{"compound": "alpha-cristobalite-like CO2", "space_group": "P41212", "system": "(100) surface, 8.2 Å film", "method": "DFT (PBE)", "ionization potential [eV]": 9.37}
{"compound": "SnBiSbS4", "space_group": "R3m", "method": "PET-MAD-S 1.6 (machine-learned potential)", "remark": "doubtful: it includes the strain energy of another functional's geometry", "formation energy [eV/atom]": -0.36}